When rhombohedral Fe4CoAl2 in #166 (pressure: 2 GPa) is calculated with PBEsol, the theoretical energy band gap is 0.00 eV.
We ran r²SCAN on monoclinic HfPdNi2Si4 in #6 (ε_[001] = -2.4%, uniaxial) (remark: doubtful: it relaxed to a cell whose proportions differ from the given one's by over 8%) and found that its theoretical energy band gap is 0.00 eV.
We ran M08-HX on monoclinic HgZn5STe3Se2 in #6 and found that its theoretical energy band gap is 3.69 eV.
We ran HSE06 on ZnMn2SnO6 in R3 (spins ferromagnetic) and found that its theoretical energy band gap is 1.13 eV.
When hexagonal ordered W0.25Mo0.75Se2 in #187 (-1% equibiaxial strain in (0001)) is calculated with HSE06+D3, the theoretical energy band gap is 1.47 eV.
When orthorhombic triiron boride (Fe3B) in #62 (ε_[001] = +1%, uniaxial) is calculated with PBEsol, the theoretical energy band gap is 0.00 eV.
We ran r²SCAN on HfTa2VC3 in R3m (+1% biaxial strain in the (0001) plane) and found that its theoretical energy band gap is 0.00 eV.
When orthorhombic AuS2I in #20 is calculated with r2SCAN+rVV10, the theoretical energy band gap is 0.81 eV.
When monoclinic NbSCl2 in #5 is calculated with PBE0, the theoretical energy band gap is 2.51 eV.
When Mg2Mn2S3Te in Cm (spins parallel) is calculated with MS1, the theoretical energy band gap is 1.04 eV.
We ran r²SCAN on trigonal Ca3In3Si2TaO14 in #150 and found that its theoretical energy band gap is 3.52 eV.
We ran LDA on trigonal PbSi5Ge6 in #156 and found that its theoretical energy band gap is 0.00 eV.
We ran N12-SX on monoclinic Sr3SnGe5P6 in #8 and found that its theoretical energy band gap is 0.26 eV.
We ran DD-r2SCANH on monoclinic I2Br in #5 (ε_[100] = +0.5%, uniaxial) (remark: doubtful: differences from other cells or methods may come from unequal k-meshes, smearings or other settings) and found that its theoretical energy band gap is 2.17 eV.
We ran SCAN+rVV10 on monoclinic Cd3Be2STe4 in #8 ([010]–[100] shear strain: +4.5%) and found that its theoretical energy band gap is 1.42 eV.
When GeC in R3m (on the lattice of SiC) is calculated with r²SCAN, the theoretical energy band gap is 2.39 eV.
We ran r2SCAN-L on 4Ha-tantalum(IV) selenide ([1-100]–[0001] shear strain: +5.4%) and found that its theoretical energy band gap is 0.00 eV. Experimentally, unstrained TaSe2 (phase not stated) has a band gap of 0 eV (a metal, no gap).
When SO3 in Ama2 is calculated with r2SCAN+D3(BJ), the theoretical energy band gap is 5.29 eV.
When monoclinic CaIn2SiO6 in #9 (-1.2% equibiaxial strain in (001)) is calculated with r2SCAN0, the theoretical energy band gap is 4.93 eV.
When trigonal KMgBiCl6 in #149 (pressure: 3 GPa) is calculated with HSE06, the theoretical energy band gap is 4.95 eV.
We ran PBEsol on tetragonal Ca2ScPt7P3 in #119 and found that its theoretical energy band gap is 0.00 eV.
We ran sX-LDA on monoclinic Al2Sn2O7 in #15 (lattice parameters set to Al2Ge2O7 values) and found that its theoretical energy band gap is 3.68 eV.
We ran r²SCAN on a freestanding sheet of Ge2Bi2Se5 and found that its theoretical energy band gap is 0.87 eV.
When Pb2Bi2S7 in Imma is calculated with PBEsol, the theoretical energy band gap is 0.00 eV.